DFT results

Li2MgGeTe4 in I-4 (+2% biaxial (001) strain at constant perpendicular cell length) was studied in DFT-LDA, where its ΔE vs. the undeformed cell equals 4.212 meV per atom and its ⟨σ∥⟩ (tension positive) equals 1.071 GPa. Ta5W2 in R-3m was studied in vdW-DF-cx, where its volume per atom equals 17.2 Å³/atom. Within HSE12, Ba3Hf2S7 in I4/mmm is found to have a calculated minimum direct band gap of 2.146 eV. Within HSE, K2NaOI in P4/mmm is found to have a calculated band gap of 2.51 eV. Within r²SCAN, Y3Ru2Ni in P4/mmm (ε_biax = +1% in the (110) plane) is found to have a volume per atom of 19.6 Å³/atom. ScTiW4 in F-43m was studied in SevenNet-0 (machine-learned potential), where its lowest optical phonon frequency at Γ (imaginary shown as negative) equals 68.59 1/cm. Within MS-B86bl, BaSr in P63/mmc is found to have an electronic density of states near the Fermi level (within about 0.2 eV) of 1.425 states/eV per atom. SrAuCuGe2 in I-4m2 (ε_biax = +2.25% in the (001) plane) was studied in PET-OMat-S (machine-learned potential), where its volume per atom equals 21.0 Å³/atom. BaZnH2O2At2 in Cm was studied in rMGGAC, where its electron effective mass equals 0.36 m0. W2TiSi2C5 in R3m (uniaxial strain ε = +3% along [0001]) was studied in r²SCAN, where its calculated band gap equals 0.00 eV. BaAu3Ge in I4mm was studied in r²SCAN, where its ρ equals 11.34 g cm⁻³, its average nearest-neighbour interatomic distance equals 2.738 Å, its lattice parameter along the a axis equals 4.810 Å, its c-axis length equals 10.14 Å and its mean distance d_avg of the 5 nearest atoms from the Ge site equals 2.576 Å. Within mBJ+SOC, TlPF6 in R-3m (+1.6% biaxial strain in the (0001) plane, other dimensions held) is found to have a calculated minimum direct band gap of 7.411 eV. CaMnCoP2 in I-4m2 was studied in HSE, where its volume per atom equals 14.2 Å³/atom. Within PET-OMat-S (machine-learned potential), La2GaSi2Ge in P-6m2 is found to have a VRH shear modulus G of 32.16 GPa, an E_VRH of 82.64 GPa, an elastic modulus C11 of 96.51 GPa, an elastic modulus C12 of 56.54 GPa, an elastic modulus C13 of 42.57 GPa and an elastic modulus C33 of 99.91 GPa. PTaO4 in Amm2 was studied in TASK (remark: doubtful), where its harmonic average of the effective mass of holes over crystal directions equals 1.681 m0. ZnCd3Zr4Bi4 in I4mm was studied in BEEF-vdW, where its ΔEf equals -0.23 eV atom⁻¹.